crystal	space group	theory	result
ordered Ga0.875Al0.125	Pm	r2SCAN+rVV10	theoretical electronic band gap 0.00 eV
C2 Ca1 Ni1	P4/mmm	r2SCAN	density 3.20 g/cc; energy above the convex hull of competing phases 163 meV per atom; cohesive energy 5.60 eV per atom; D(E_F) 0.22 per eV per atom
Ru3 Ta4 V1	P4/mmm	r2SCAN+rVV10	density 14.48 g/cc; cohesive energy 7.69 eV per atom; D(E_F) 0.55 per eV per atom
As1 Ca2 H1	Cmcm	HSE06	enthalpy of formation -1.05 eV per atom
Ge1 Li2 Mg1 S4	Pmn2_1	r2SCAN	density 2.39 g/cc; energy above the convex hull of competing phases -2 meV per atom; cohesive energy 3.77 eV per atom
Na1 O3 Sb1	Pm-3m	a calculation of effective masses (r2SCAN on HSE06's structure, without spin-orbit coupling)	smallest principal effective mass of holes 1.67 m_e; m_h* along the heaviest direction 1.67 m_e; splitting between the top two valence bands at the VBM 0.00 eV; minimum interband spacing to the next-higher band over near-edge electron states 5.00 eV; closest approach in energy of the top valence band to the next lower band around the VBM 0.00 eV
ordered Hg0.5Cd0.5	P6/mmm	r2SCAN+rVV10	solar absorptance of a flat surface 19 %; LSPR quality factor −ε′/ε″ (λ = 633 nm) 0.69; optical reflectivity at a wavelength of 633 nm 69 %
Mn1 O7 Si2 Sr2	P-42_1m	r2SCAN	density 3.88 g/cc; energy above the convex hull of competing phases -10 meV per atom; cohesive energy 6.06 eV per atom
I6 Mg1 Pt1	P-31m	r2SCAN+rVV10	theoretical electronic band gap 1.01 eV
Cl2 Hf1 O1 Zr1	P3m1	optB86b-vdW	volume 17.8 Å³/atom
Au1 P1 Rb1	C2/m	r2SCAN+rVV10	density 6.50 g/cc; energy above the convex hull of competing phases 53 meV per atom; cohesive energy 3.22 eV per atom
Bi1 C2 Na1 O6	R-3	r2SCAN	density 4.71 g/cc; energy above the convex hull of competing phases -6 meV per atom; cohesive energy 5.15 eV per atom